First-principles data

1. a Si dangling bond (backed by two O and one Ge) near the interface of SiO2 on Ge(001), 1.1 Å into the amorphous SiO2 from interface 2, total charge 0, reaction: Si• + HCl → Si-Cl + H: r2SCAN+rVV10 + transition-state theory with a kT/h prefactor (remark: one path at one site in one model; the products have a lower arrangement; not checked against measurements) log10 of the ZPE-corrected reverse rate constant in s⁻¹ at 125 °C 9.6, log10 of the ZPE-corrected reverse rate constant in s⁻¹ at 400 °C 11.2